With r2SCAN, we obtain for MoFeSi in Pnma a relative mass increase Δm/m0 for the first S uptake step of 23.8 %.